Calculated properties

| Compound | Space group | Method | Result |
|---|---|---|---|
| zinc-blende BeS | F-43m | HSE06 hybrid DFT | magnetization M 0.0 μB/atom |
| Zn3TeO6 | R-3 | r2SCAN meta-GGA | ΔHf -1.5 eV/atom |
| TaPt5Zn | P4/mmm | DFT (PBEsol) | elastic shear modulus 103 GPa; modulus of elasticity 268 GPa |
| NaInH4 | Cmcm | HSE06 hybrid DFT | calculated Eg^dir 5.62 eV; calculated SOC-corrected band gap 5.21 eV |
| Sr2PdO3 | Pmm2 | the study of doping limits (r²SCAN+rVV10, against HSE06's band edges) | p-type doping limit relative to the valence band maximum -0.26 eV; CBM energy minus n-type Fermi-level pinning energy -0.20 eV |
| Sr3Bi2Al2O3 | R32 | HSE06 with spin-orbit coupling | HSE06+SOC band gap 1.44 eV; valence-band-edge spin splitting calculated with HSE06 16 meV; coefficient of the k-linear term in the valence-band-edge spin splitting calculated with HSE06 0.22 eV Å; Rashba contribution to the spin texture at the valence band edge (HSE06) 0.00 %; fraction of the valence-band-edge spin texture along a single axis (HSE06) 100 %; overall uniaxial spin fraction at the valence band maximum in HSE06 100 % |
| Li2MgSiTe2Se2 | Pc | the study of doping limits (r²SCAN, against HSE06's band edges) | p-type doping limit relative to the valence band maximum 0.78 eV; CBM energy minus n-type Fermi-level pinning energy 1.31 eV; lower of the two doping limits, each measured into the gap from its band edge 0.78 eV |
| TiW2N3 | P-62c | r2SCAN meta-GGA | volume per atom 10 A^3/atom |
| Ti2Ga2Al5 | I4/mmm | r2SCAN meta-GGA | calculated band gap Eg 0.0 eV |
| K3BiO | Cm | G0W0 with spin-orbit coupling | calculated band gap Eg 1.2 eV |
| Hf2Zr4AgHg (210) | Pmmm | r²SCAN+rVV10 | γ_surf 2.1 J m⁻² |
| NaPaO3 | R3c | r2SCAN meta-GGA | mass per unit volume 6.81 g cm⁻³; cohesive energy (E_coh) 6.50 eV/atom |
| CuHf4Se4S4 (100) | F-43m | RPBE | CO adsorption energy using the revised PBE functional of Hammer, Hansen and Nørskov -0.50 eV |
| GaAlGeO5 | P-1 | r²SCAN+rVV10 | magnetization M 0.0 μB/atom |
| AgMg3Te4 | P-43m | r2SCAN meta-GGA | volume per atom 33 A^3/atom |
| CsZr2As3 | R-3m | r2SCAN meta-GGA | calculated band gap Eg 0.0 eV |